First-principles data

Compound	Space group	System	Method	Computed smallest direct gap [eV]
Al3AuO6	P-1	-	DFT-HSE06	3.431
TeSe3O	P1	+3% biaxial strain in the (001) plane, other dimensions held	DFT-HSE06	1.946